r2SCAN predicts that Rh at the Σ9 (114)[1-10] symmetric tilt grain boundary in bcc Mo (substituting for Mo 1.3 Å from the boundary plane, one solute atom per 0.84 nm²) (remark: this method missed its lab check) has a ΔE_seg (bulk Mo substitutional reference, negative = exothermic segregation) of -0.91 eV.
r2SCAN gives interfacial Zn in the Mo(110)/N-TiN(111) coincidence interface (N-terminated TiN) (substituting for Mo 2.9 Å from the interface plane, one solute atom per 0.98 nm², matched at 14:13 surface cells, rotated by 0.8°, TiN strained by 0.2% and -2.7%) (remark: not checked against measurements; an idealized interface, with no sites tried inside the TiN) a ΔE_seg (bulk Mo substitutional reference, negative = exothermic segregation) of -0.15 eV.
PBEsol gives Re at the coincidence interface of Mo(110) with Ti(0001) (one solute atom per 1.05 nm², matched at 15:14 surface cells, rotated by 0.4°, Ti strained by 1.4% and -0.6%) (remark: not checked against measurements; an idealized interface, with no sites tried inside the Ti; the partner has distorted; a lower, rearranged form isn't counted; may depend strongly on the coverage) a segregation energy at the most stable site, relative to a substitutional site in bulk Mo (negative = favorable segregation) of -1.70 eV.
r2SCAN gives In segregant at the Ta-terminated Mo(110)/WC-type TaN(0001) coincidence interface (substituting on the most compressed Mo site, one solute atom per 1.05 nm², matched at 15:14 surface cells, rotated by 0.4°, TaN strained by 1.4% and -0.7%) (remark: not checked against measurements; an idealized interface, with no sites tried inside the TaN) a ΔE_seg (bulk Mo substitutional reference, negative = exothermic segregation) of 0.16 eV.